First-principles data

HfCoGa [P$\bar{6}$2m] by DFT-PBEsol => calculated bandgap 0.00 eV
Hg$_2$NaAlAs$_2$ [Ibam], in the unit cell of K$_2$NaAlAs$_2$ by DFT-r2SCAN => calculated bandgap 0.00 eV
Li$_4$Mg [C2/m] by PBE+D3(BJ) => calculated bandgap 0.00 eV
cubic aluminium antimonide, biaxially strained by +1.6% in the (001) plane, cell otherwise fixed by GW (G0W0 from PBE) => calculated bandgap 1.65 eV [observed: unstrained AlSb (zincblende, F-43m): band gap = 1.65 eV]
Pd2Si [Fm-3m], +0.5% biaxial strain in the (001) plane by DFT (LDA) => calculated bandgap 0.00 eV [observed: unstrained Pd2Si (P-62m): band gap = 0 eV (a metal, no gap)]
ordered Ga$_{0.5}$Al$_{0.5}$N [R3m] by HSE06@PBE => calculated bandgap 3.81 eV
berlinite (aluminium orthophosphate), +3% axial strain in the [11$\bar{2}$0] direction by PBE0@PBE => calculated bandgap 8.29 eV [observed: unstrained AlPO4 (phase not stated): optical gap = 8.1 eV]
NaCsGeH6 [F-43m] by HSE06@PBE => calculated bandgap 1.72 eV
Ti$_2$SiTe$_6$ [C2/m] by DFT-PBEsol => calculated bandgap 0.00 eV
Sr$_2$TiSnO$_6$ [P4/mmm] by DFT-r2SCAN => calculated bandgap 3.30 eV
V$_2$GeO [Cmmm] by DFT-PBEsol => calculated bandgap 0.00 eV
LT-TiPtGe by PBE0 => calculated bandgap 2.28 eV